Simulation summary

| crystal | symmetry | system | method | remark | result |
|---|---|---|---|---|---|
| InSnBi | I4mm | - | DFT (PBEsol) | - | unit-cell edge length a 3.582 Å; lattice parameter c 12.90 Å; mass density 8.877 g/cm³; mean nearest-neighbor separation 3.285 Å |
| rhombohedral MoAl5 | R-3c | - | DFT-LDA | doubtful: it includes the strain energy of another functional's geometry | formation energy from the elements -0.24 eV/atom |
| V6WMn | Cmmm | - | PET-OMat-S (machine-learned potential) | - | bulk elastic modulus 198 GPa |
| tetragonal Pd4Cu3Ge | I4/mmm | - | DFT (PBEsol) | - | calculated bandgap 0.00 eV |
| hexagonal NaAuTe | P63/mmc | - | DFT-LDA | - | formation energy from the elements -0.50 eV/atom |
| orthorhombic Mo2WCo5Ni4 | Pmm2 | external pressure of 4 GPa | SevenNet-0 (machine-learned potential) | - | average volume per atom 11.6 Å3/atom |
| SrAg2S2 | I41/amd | +1.5% uniaxial strain along [100] | mBEEF | - | calculated bandgap 2.71 eV |
| trigonal Mg3Zn3S4Se2 | P3m1 | +1% uniaxial deformation along [1-100] | DFT (PBEsol) | - | m_h* (harmonic average over directions) 0.449 m0; E(ε) − E(0) 0.408 meV atom⁻¹; uniaxial stress (tension positive) 0.644 GPa |
| orthorhombic ordered Mg0.5Hg0.5Te | Aem2 | - | DFT (PBEsol) | - | effective mass of electrons 0.08 m0 |
| rhombohedral ordered SbAsSe1.5Te1.5 | R3m | - | rev-vdW-DF2 | doubtful: the gap is so narrow that the bands may be inverted | effective mass of electrons 0.11 m0 |
| orthorhombic HfTi2Ni4Sb4 | Ama2 | with the lattice vectors of HfTi2Pt4Sb4 | r2SCAN meta-GGA | - | effective mass of electrons 0.78 m0 |
| orthorhombic In4GaScP6 | Pmm2 | - | rSCAN | - | calculated E_g^dir 1.407 eV |
| tetragonal Nd2MnReGa2 | P-4m2 | - | PET-OMat-S (machine-learned potential) | - | polycrystalline shear modulus in the Voigt-Reuss-Hill approximation 21.86 GPa; isotropic Young's modulus in the Voigt–Reuss–Hill (VRH) scheme 59.34 GPa; C11 107.8 GPa; C12 46.68 GPa; C13 56.87 GPa; C33 88.56 GPa |
| tetragonal InMn2Rh3 | P4/mmm | +1.6% uniaxial deformation along [001], cell otherwise fixed | LDA (VWN) | - | calculated bandgap 0.00 eV |
| tetragonal Ag2AuIn | P4/mmm | - | AM05 | - | formation energy from the elements -0.12 eV/atom |
| trigonal RePt2SSe5 | P3m1 | - | MACE-MPA-0 (machine-learned potential) | doubtful: it includes the strain energy of another functional's geometry | formation energy from the elements -0.21 eV/atom |
| cubic TlHgBr3 | Pm-3m | - | TPSS | - | density of states within about 0.2 eV of the Fermi energy 0.154 states/eV per atom |
| tetragonal LaPtBiO | P4/nmm | - | r2SCAN meta-GGA | - | formation energy from the elements -1.83 eV/atom |
| Ti3Ni13 | P-6m2 | - | SOGGA | doubtful: it includes the strain energy of another functional's geometry | formation energy from the elements -0.35 eV/atom |
| tetragonal CaTiPb2O6 | P4mm | +0.75% biaxial strain parallel to (001) | r2SCAN meta-GGA | - | effective mass of electrons 0.35 m0 |
| CrFe5Cu2 | I4/mmm | - | DFT (PBEsol) | doubtful | density of states within about 0.2 eV of the Fermi energy 0.944 states/eV per atom; spin polarisation in the vicinity of the Fermi level -38.52 %; maximum site-projected spin moment 1.865 Bohr magnetons; magnetocrystalline anisotropy energy (MAE, easy axis positive) 0.095 meV atom⁻¹; E_MCA/V (easy axis positive) 1.409 MJ/m³; orbital moment m_orb of the most strongly magnetic element 0.038 Bohr magnetons |
| C4H9PO4S | Pc | +2% uniaxial strain along [001] | r2SCAN+D3(BJ) | - | average volume per atom 10.7 Å3/atom |
| monoclinic ordered AlSb0.6As0.4 | C2 | - | r2SCAN meta-GGA | - | m_h* (harmonic average over directions) 0.274 m0; polycrystalline shear modulus in the Voigt-Reuss-Hill approximation 36.86 GPa; isotropic Young's modulus in the Voigt–Reuss–Hill (VRH) scheme 92.53 GPa; Voigt-Reuss-Hill Poisson ratio ν_VRH 0.255; Vickers hardness predicted by an empirical model 5.566 GPa |
| tetragonal ordered TiFeRhGa0.5Al0.5 | P-4m2 | +2.25% shear, axes [100] and [001] | DFT (PBEsol) | - | E(ε) − E(0) 2.455 meV atom⁻¹; shear stress τ 2.725 GPa |
| tetragonal TiGeSe | P4/nmm | - | r2SCAN meta-GGA | - | average volume per atom 17.1 Å3/atom |
| trigonal GeSb4Se7 | P-3m1 | +0.5% uniaxial deformation along [1-100] | r2SCAN+rVV10 | - | mean transverse strain ε_trans -0.159 % |
| CsCl-type TiAu | - | external pressure of 2.5 GPa | PBEsol+DMFT | - | calculated bandgap 0.00 eV |
| tetragonal Y2MnPt9 | I4/mmm | - | PBEsol+DMFT | not the ground state | highest long-lived on-site d-electron moment in the paramagnetic (PM) phase 3.944 Bohr magnetons; maximum instantaneous local moment of a d shell 4.039 Bohr magnetons |
| rhombohedral Ti2Si5C7 | R3m | - | r2SCAN meta-GGA | - | calculated bandgap 1.26 eV |
| orthorhombic MoRuCo | Amm2 | ε_biax = +1% in the (001) plane, all other strains zero | r2SCAN meta-GGA | - | mean nearest-neighbor separation 2.578 Å; minimum distance from Mo to its nearest neighbors 2.564 Å; maximum distance from Mo to its first-shell neighbors 2.879 Å |
| monoclinic Ti4N3SO | Cm | +1.6% biaxial strain parallel to (001) | DFT (PBEsol) | - | density of states within about 0.2 eV of the Fermi energy 0.417 states/eV per atom; E(ε) − E(0) 7.182 meV atom⁻¹; average of the two in-plane principal stresses (tension taken as positive) 6.255 GPa |
| rhombohedral SrMg2Bi2O8 | R-3 | - | AM05 | doubtful: it includes the strain energy of another functional's geometry | formation energy from the elements -1.51 eV/atom |